Calculated properties

YSc(11$\bar{2}$0) slab in P$\bar{6}$m2, 10.3 Å thick film by DFT (LDA) => N(E) within ~0.2 eV of E$_F$ 2.003 states/eV per atom
ThPt$_2$Si$_2$(100) slab in P4/nmm, 4.3 Å thick film by DFT-PBEsol => N(E) within ~0.2 eV of E$_F$ 0.675 states/eV per atom
TiGeSi(100) slab in Fdd2, 3.7 Å thick film by DFT-r2SCAN => N(E) within ~0.2 eV of E$_F$ 0.549 states/eV per atom
TiSi, (100) film, about 10 Å thick, with C for the outermost Si by DFT-PBEsol => N(E) within ~0.2 eV of E$_F$ 0.509 states/eV per atom
beta-ZrSi in Cmcm, (010) surface, 5.0 Å film by DFT-PBEsol => N(E) within ~0.2 eV of E$_F$ 0.513 states/eV per atom
Ta2WMo2 in Fmmm, (010) surface, 9.1 Å film by DFT-PBEsol => N(E) within ~0.2 eV of E$_F$ 0.721 states/eV per atom
rutile osmium(IV) oxide(100) slab, 8.9 Å thick film by r2SCAN+rVV10 => N(E) within ~0.2 eV of E$_F$ 0.422 states/eV per atom
HfZrN$_2$(11$\bar{2}$0) slab in P$\bar{6}$m2, 9.4 Å thick film by vdW-DF-C09 => N(E) within ~0.2 eV of E$_F$ 0.497 states/eV per atom
SbTaSe$_4$ in Cm by PBE+D3(BJ) => N(E) within ~0.2 eV of E$_F$ 0.335 states/eV per atom
hcp metallic silver(10$\bar{1}$0) slab, 9.9 Å thick film by DFT (LDA) (remark: doubtful) => N(E) within ~0.2 eV of E$_F$ 0.245 states/eV per atom
Zr$_2$Ir(101) slab in I4/mcm, 8.5 Å thick film by DFT-PBEsol => N(E) within ~0.2 eV of E$_F$ 1.099 states/eV per atom
NiCoS$_2$(10$\bar{1}$0) slab in P$\bar{3}$m1, 11.6 Å thick film by DFT-PBEsol => N(E) within ~0.2 eV of E$_F$ 0.856 states/eV per atom